Calculations on a freestanding HfO2 membrane with (-111) faces and 6 cation layers, derived from the monoclinic P21/c polymorph (2 H2O adsorbed per face, 2 Gd for Hf and 1 O vacancy per 44 Å² cell, dopants in the outermost cation layer) with LDA on r2SCAN+rVV10 geometries (remark: the same calculation in r2SCAN+rVV10 missed its lab check) yield a dopant segregation energy ΔE_seg from the slab centre (negative when favoured) of -0.946 eV per Gd.